{"compound": "LaPrFe2Ge6", "space_group": "Pmn21", "system": "2 + 2 superlattice", "method": "PBEsol+DMFT", "largest lasting moment of a d shell in the paramagnet [μB]": 0.218, "largest instantaneous moment of a d shell [μB]": 1.697, "mass enhancement of the quasiparticles": 1.238}
{"compound": "MnOF2", "space_group": "P4/mmm", "method": "PBEsol+DMFT", "largest lasting moment of a d shell in the paramagnet [μB]": 2.780, "largest instantaneous moment of a d shell [μB]": 2.946}
{"compound": "WC-type MoN", "space_group": "P-6m2", "method": "PBEsol+DMFT", "largest lasting moment of a d shell in the paramagnet [μB]": 0.119, "largest instantaneous moment of a d shell [μB]": 1.700, "mass enhancement of the quasiparticles": 1.112}
{"compound": "Na2NbCl2Br4", "space_group": "C2/m", "method": "PBEsol+DMFT", "largest lasting moment of a d shell in the paramagnet [μB]": 0.939, "largest instantaneous moment of a d shell [μB]": 1.641}
{"compound": "Ca4Co3Ir3Pb2", "space_group": "R-3m", "system": "m/n superlattice, m = 2, n = 2", "method": "PBEsol+DMFT", "remark": "doubtful: the cells may differ in a second way, such as a distortion that only some of them made, so their differences needn't come from the stated change", "largest lasting moment of a d shell in the paramagnet [μB]": 0.643, "mass enhancement of the quasiparticles": 1.693}
{"compound": "V6GaIr", "space_group": "F4132", "system": "m/n superlattice, m = 2, n = 2", "method": "PBEsol+DMFT", "largest lasting moment of a d shell in the paramagnet [μB]": 0.200, "largest instantaneous moment of a d shell [μB]": 1.876, "mass enhancement of the quasiparticles": 1.270}
{"compound": "Au4TiCu", "space_group": "Amm2", "system": "m/n superlattice, m = 1, n = 1", "method": "PBEsol+DMFT", "largest lasting moment of a d shell in the paramagnet [μB]": 0.628, "largest instantaneous moment of a d shell [μB]": 1.734, "mass enhancement of the quasiparticles": 1.503}
{"compound": "SrNiSnGe2", "space_group": "I4mm", "method": "PBEsol+DMFT", "largest lasting moment of a d shell in the paramagnet [μB]": 0.041, "largest instantaneous moment of a d shell [μB]": 0.966, "mass enhancement of the quasiparticles": 1.087}
{"compound": "Zr2Mn2GaGeC2", "space_group": "P3m1", "system": "m/n superlattice, m = 2, n = 2", "method": "PBEsol+DMFT", "largest lasting moment of a d shell in the paramagnet [μB]": 1.068, "largest instantaneous moment of a d shell [μB]": 2.180, "mass enhancement of the quasiparticles": 2.015}
{"compound": "FeIr2Co", "space_group": "P4/mmm", "method": "PBEsol+DMFT", "largest lasting moment of a d shell in the paramagnet [μB]": 1.446, "largest instantaneous moment of a d shell [μB]": 2.215, "mass enhancement of the quasiparticles": 2.240}
{"compound": "NbMoN", "space_group": "P4/nmm", "method": "PBEsol+DMFT", "largest lasting moment of a d shell in the paramagnet [μB]": 0.067, "largest instantaneous moment of a d shell [μB]": 1.725, "mass enhancement of the quasiparticles": 1.096}
{"compound": "Pt2Co", "space_group": "I4/mmm", "method": "PBEsol+DMFT", "largest lasting moment of a d shell in the paramagnet [μB]": 1.314, "largest instantaneous moment of a d shell [μB]": 1.797, "mass enhancement of the quasiparticles": 2.475}